First-principles data

We ran PET-OMat-S (machine-learned potential) on AgAl3Sn (space group No. 8) and found that its cell volume per atom is 19.2 Å3/atom.
When rhombohedral barium titanate ((0001) in-plane biaxial strain of +1%) is calculated with WC, the elastic strain energy is 2.742 meV atom⁻¹ and the mean in-plane stress σ∥ (positive = tensile) is 3.345 GPa.